{"compound": "an As vacancy with added O near the interface of Al2O3 on As-terminated In0.5Ga0.5As(001)", "system": "1.1 Å into the In0.5Ga0.5As from interface 1, the upper As-terminated (001) face of In0.5Ga0.5As against Al2O3", "method": "DFT-r2SCAN", "remark": "one site in one model; one charge is only metastable; the same calculation in HSE06 missed its lab check", "thermodynamic charge transition level ε(+1/0) referenced to the In0.5Ga0.5As valence band maximum [eV]": 0.74}